First-principles data

[vdW-DF3-opt2] Nb5Se2 (I4/mmm): calculated density = 7.91 g/cc, E_compound − E_competing phases = 17 meV/atom, density of states at the Fermi level = 0.78 per eV per atom
[r2SCAN+rVV10] Sn2Ti3O10 (Cmm2): calculated density = 5.44 g/cc, E_compound − E_competing phases = 32 meV/atom, E_coh = 6.12 eV per atom
[r²SCAN] h-TiBaO3: calculated density = 5.86 g/cc, E_compound − E_competing phases = 8 meV/atom, E_coh = 6.44 eV per atom [experiment: density = 5.806 g/cm³ (hexagonal)]
[r²SCAN] SrCeO3 (Pnma): calculated density = 5.74 g/cc, E_compound − E_competing phases = 21 meV/atom, E_coh = 6.29 eV per atom [experiment: density = 5.81 g/cm³ (orthorhombic perovskite, 298 K, theoretical density from lattice parameters, X-ray diffraction)]
[r²SCAN] Gd2Ge2O7 (P1): calculated density = 6.63 g/cc, E_compound − E_competing phases = 8 meV/atom, E_coh = 6.02 eV per atom [experiment: Gd2Ge2O7 (phase not stated): density = 6.7 g/cm³]
[r²SCAN] CuMoO4-III (P-1): calculated density = 5.56 g/cc, E_compound − E_competing phases = -7 meV/atom, E_coh = 5.13 eV per atom
[r²SCAN] WTa (Fd-3m): calculated density = 18.07 g/cc, E_compound − E_competing phases = 39 meV/atom, E_coh = 8.03 eV per atom, density of states at the Fermi level = 0.73 per eV per atom
[r2SCAN+rVV10] NaSb3O4Cl2 (Amm2): calculated density = 5.21 g/cc, E_compound − E_competing phases = 11 meV/atom, E_coh = 3.91 eV per atom
[r²SCAN] Bi4Ba3O12 (Im-3m): calculated density = 7.63 g/cc, E_compound − E_competing phases = 21 meV/atom, E_coh = 4.34 eV per atom, density of states at the Fermi level = 0.08 per eV per atom
[r²SCAN] HfSc4N4 (R-3m): calculated density = 5.92 g/cc, E_compound − E_competing phases = 42 meV/atom, E_coh = 6.54 eV per atom, density of states at the Fermi level = 0.36 per eV per atom
[r²SCAN] AlInN2 (Pna21): calculated density = 5.55 g/cc, E_compound − E_competing phases = 14 meV/atom, E_coh = 4.74 eV per atom
[r2SCAN+rVV10] CsTeF5 (Pnma): calculated density = 4.47 g/cc, E_compound − E_competing phases = -50 meV/atom, E_coh = 3.73 eV per atom [experiment: density = 4.12 g/cm³ (orthorhombic, single crystal, measured density)]
[r²SCAN] Sr2TaNb4O9 (P4/mmm): calculated density = 6.98 g/cc, E_compound − E_competing phases = 8 meV/atom, E_coh = 6.75 eV per atom, density of states at the Fermi level = 0.14 per eV per atom
[r2SCAN+rVV10] WTl2O4 (C2): calculated density = 8.26 g/cc, E_compound − E_competing phases = -8 meV/atom, E_coh = 5.24 eV per atom [experiment: WTl2O4 (hexagonal): density = 7.854 g/cm³]
[r²SCAN] CdIn2S4 (Fd-3m): calculated density = 4.81 g/cc, E_compound − E_competing phases = -36 meV/atom, E_coh = 3.33 eV per atom [experiment: density = 4.85 g/cm³ (cadmoindite)]
[r²SCAN] Bi2CaBa2 (Cmc21): calculated density = 5.49 g/cc, E_compound − E_competing phases = -3 meV/atom, E_coh = 3.31 eV per atom
[r²SCAN] CuYSb2 (P4/nmm): calculated density = 7.19 g/cc, E_compound − E_competing phases = 0 meV/atom, E_coh = 3.98 eV per atom, density of states at the Fermi level = 0.30 per eV per atom
[optB86b-vdW] Bi2Te3 (C2/m): calculated density = 7.85 g/cc, E_compound − E_competing phases = 61 meV/atom, density of states at the Fermi level = 0.02 per eV per atom [experiment: Bi2Te3 (tetradymite, R-3m): density = 7.7 g/cm³]
[r²SCAN] LaCa2KF8 (P4/mmm): calculated density = 3.77 g/cc, E_compound − E_competing phases = 40 meV/atom, E_coh = 5.43 eV per atom
[r²SCAN] Cd2MnTe3 (P3m1): calculated density = 5.40 g/cc, E_compound − E_competing phases = 12 meV/atom, E_coh = 2.60 eV per atom
[r²SCAN] HgAg2GeSeS3 (Cm): calculated density = 5.77 g/cc, E_compound − E_competing phases = 14 meV/atom, E_coh = 2.96 eV per atom
[r²SCAN] Tl2VF4 (I4/mmm): calculated density = 7.45 g/cc, E_compound − E_competing phases = 59 meV/atom, E_coh = 4.18 eV per atom
[r2SCAN+rVV10] Rb4OCl2 (I-42d): calculated density = 3.52 g/cc, E_compound − E_competing phases = 37 meV/atom, E_coh = 3.01 eV per atom
[r²SCAN] GdFeO3-type MnBiO3: calculated density = 8.73 g/cc, E_compound − E_competing phases = 47 meV/atom, E_coh = 4.47 eV per atom, density of states at the Fermi level = 0.14 per eV per atom [experiment: MnBiO3 (perovskite): density = 8.43 g/cm³ (from unit-cell volume)]
[r²SCAN] ZrHf2O (Cc): calculated density = 11.10 g/cc, E_compound − E_competing phases = 1 meV/atom, density of states at the Fermi level = 0.27 per eV per atom
[r²SCAN] BiBa3O (Pm-3m): calculated density = 6.54 g/cc, E_compound − E_competing phases = 52 meV/atom, E_coh = 3.95 eV per atom, density of states at the Fermi level = 0.55 per eV per atom
[vdW-DF-cx] In2ScSe4 (R-3m): calculated density = 5.17 g/cc, E_compound − E_competing phases = 104 meV/atom, density of states at the Fermi level = 0.54 per eV per atom
[r²SCAN] Bi2BaO6 (P-31m): calculated density = 6.87 g/cc, E_compound − E_competing phases = -10 meV/atom, E_coh = 4.12 eV per atom